When NaCd (Pmmn, orthorhombic) is calculated with r²SCAN, the electronic DOS in a window of about ±0.2 eV centered on the Fermi energy is 0.370 states/eV per atom.
We ran GGA-PBE on Hf5CN4 (R-3m, rhombohedral) and found that its electronic DOS in a window of about ±0.2 eV centered on the Fermi energy is 0.274 states/eV per atom.
We ran GGA-PBEsol on V3NiSi4 (R3, rhombohedral) and found that its electronic DOS in a window of about ±0.2 eV centered on the Fermi energy is 0.699 states/eV per atom.
We ran GGA-PBE on TiTaCSi (R3m, rhombohedral) (at 6 GPa) and found that its electronic DOS in a window of about ±0.2 eV centered on the Fermi energy is 0.564 states/eV per atom and its Fermi-surface average of vF is 4.505 10⁵ m/s.
We ran GGA-PBEsol on TaZrCN (P4/mmm) and found that its electronic DOS in a window of about ±0.2 eV centered on the Fermi energy is 0.319 states/eV per atom and its Fermi-surface average of vF is 8.918 10⁵ m/s.
When KTiS2 (R-3m, rhombohedral) is calculated with GGA-PBEsol, the electronic DOS in a window of about ±0.2 eV centered on the Fermi energy is 0.518 states/eV per atom, the Fermi-surface average of vF is 2.093 10⁵ m/s, the near-EF spin polarization is 44.45 % and the maximum site-projected spin moment is 0.594 μB.
When MnP-type CrP (-4.5% biaxial strain in the (100) plane) is calculated with LDA, the electronic DOS in a window of about ±0.2 eV centered on the Fermi energy is 0.799 states/eV per atom.
When PdNi3GeSi3 (Pm, monoclinic) (+2% uniaxial strain along [010], other dimensions held) is calculated with r²SCAN+rVV10, the electronic DOS in a window of about ±0.2 eV centered on the Fermi energy is 0.317 states/eV per atom.